Computed values

According to r2SCAN+rVV10, OsSiS [Pmn21] has a formation enthalpy of -0.43 eV/atom.
At the r2SCAN+rVV10 level, LiScAl2 [F-43m] shows a formation enthalpy of -0.20 eV/atom.
At the DFT-r2SCAN level, Pd3BH [R-3c] shows a formation enthalpy of -0.19 eV/atom.
At the DFT-r2SCAN level, ThHfO4 [I41/a] shows a formation enthalpy of -3.94 eV/atom.
According to DFT-r2SCAN, Zn3TiSn2N6 [Pmc21] has a formation enthalpy of -0.40 eV/atom.
According to DFT-r2SCAN, Ti4NbC3N2 [Immm] has a formation enthalpy of -1.33 eV/atom.
According to DFT-r2SCAN, Ir2CoGa [Fm-3m] has a formation enthalpy of -0.19 eV/atom.
At the DFT-r2SCAN level, BaSrScTaO6 [F-43m] shows a formation enthalpy of -3.49 eV/atom.
According to r2SCAN+rVV10, GeSiAs2 [Pnma] has a formation enthalpy of -0.06 eV/atom.
According to DFT-r2SCAN, Ca4CdSi7 [P-6m2] has a formation enthalpy of -0.38 eV/atom.
According to DFT-r2SCAN, Ba2PdO2F2 [I4/mmm] has a formation enthalpy of -2.77 eV/atom.
At the DFT-r2SCAN level, Mo4Ge3Si [R3] shows a formation enthalpy of -0.13 eV/atom.
According to r2SCAN+rVV10, BaAg2 [P6/mmm] has a formation enthalpy of -0.26 eV/atom.
At the DFT-r2SCAN level, Hf3Zr2NbN6 [C2/m] shows a formation enthalpy of -1.79 eV/atom.
According to DFT-r2SCAN, TiIr [Cmmm] has a formation enthalpy of -0.96 eV/atom.
At the DFT-r2SCAN level, LuNiAs [F-43m] shows a formation enthalpy of -1.01 eV/atom.